Simulation summary

According to linear response in r2SCAN, tetragonal TaNiPt2 [I4/mmm, No. 139] has a λ_ep (r2SCAN) of 0.18.